{"compound": "Hg2SSe", "space_group": "P-4m2, No. 115", "system": "+0.5% biaxial strain in the (001) plane", "method": "PBE", "average volume per atom [Å^3/atom]": 29}
{"compound": "Ge5Si", "space_group": "Imm2, No. 44", "system": "+1.5% biaxial strain in the (001) plane", "method": "Tersoff (force field)", "average volume per atom [Å^3/atom]": 23}
{"compound": "CoVSe4", "space_group": "Cmmm", "method": "LDA", "average volume per atom [Å^3/atom]": 18}
{"compound": "Sr2HfNbO6", "space_group": "P4/mmm", "method": "SevenNet-0 (machine-learned potential)", "average volume per atom [Å^3/atom]": 14}